DFT results

With TPSS, we obtain for MoSeTe (P63mc) (remark: doubtful: it includes the strain energy of another functional's geometry) an enthalpy of formation of -0.45 eV atom⁻¹.